Simulation summary

optB88-vdW predicts that ZrPd (Pm-3m, cubic) (cell parameters taken from TiPd) has a calculated band gap of 0.00 eV.
B3PW91 predicts that InGaSb2 (P3m1, trigonal) has a calculated band gap of 0.00 eV. In experiments on Ga0.5In0.5Sb (alloy, F-43m), the band gap is 0.34 eV.
GGA-PBE gives GaYSb2 (P3m1) a calculated band gap of 0.18 eV.
LAK gives Ge3Si3N8 (P-6) (+3% uniaxial strain along [0001], other dimensions held) a calculated band gap of 3.77 eV.
PBE+U gives CuZnSn2O6 (R3, rhombohedral) a calculated band gap of 0.00 eV.
r²SCAN gives B3Al5N8 (Pm, monoclinic) a calculated band gap of 4.53 eV.
r²SCAN predicts that yttrium scandate (R32, rhombohedral) has a calculated band gap of 4.94 eV. In experiments on YScO3 (amorphous), the band gap is 6.0 eV (film).
HSE predicts that Li2PbWO6 (P4/m, tetragonal) (cell parameters taken from Li2TiWO6) has a calculated band gap of 2.20 eV.